Simulation summary

With DFT (PBEsol), we obtain for ordered Mg0.5Zn0.5Y (Fm-3m) a volume of 23.9 Å³ per atom. Calculations on B2AsN (P-4m2) (+0.5% biaxial strain in the (001) plane) with rev-vdW-DF2 yield a volume of 9.7 Å³ per atom. With DFT-LDA, we obtain for Sc2NiAl8 (P4/mmm) a formation energy of -0.52 eV per atom. With HSEsol, we obtain for Pd5In (P2/m) a calculated band gap of 0.00 eV. Calculations on SrCaTi2F10 (C2) with DFT (PBEsol) yield a net magnetic moment of 0.14 μB per atom. With r2SCAN meta-GGA, we obtain for ordered Ge0.125Si0.875 (Cm) (-1.6% biaxial strain in the (001) plane) (remark: without LO-TO splitting) a highest zone-center phonon frequency of 524 cm⁻¹. Calculations on L12 Ni3Al (+2% uniaxial strain along [001]) with DFT (PBEsol) (remark: without LO-TO splitting) yield a highest zone-center phonon frequency of 342 cm⁻¹. Calculations on YGaAl3N5 (Imm2) (+1.5% biaxial strain in the (100) plane) with r2SCAN+D3(BJ) yield a mean electronic relative permittivity of 5.208 and a long-wavelength refractive index (mean over directions) of 2.282.